Calculated properties

ruthenium (Ru) in Fm-3m, sheared along [100] on (001), cell otherwise free to relax
functional: r²SCAN
remark: past the first instability in r2SCAN
distance between the Ru-Ru neighbours that the load stretches most (at 7% shear strain): 2.782 Å
distance between the Ru-Ru neighbours that the load stretches most (at 10.5% shear strain): 2.844 Å
distance between the Ru-Ru neighbours that the load stretches most (at 14% shear strain): 2.909 Å
distance between the Ru-Ru neighbours that the load stretches most (at 17.5% shear strain): 2.977 Å
distance between the Ru-Ru neighbours that the load stretches most (at 21% shear strain): 3.051 Å
distance between the Ru-Ru neighbours that the load stretches most (at 21.9% shear strain): 3.071 Å